First-principles data

[r²SCAN+rVV10] Pm-3m ScAl3(110) on F-43m AlAs(110): shortest distance across the interface = 2.62 Å, interface dipole = -1.25 eV
[r²SCAN+rVV10] WC (10-10) [P-6m2]/CuGaO2 (01-12) [R-3m] stack: shortest distance across the interface = 2.05 Å, interface dipole = 0.608 eV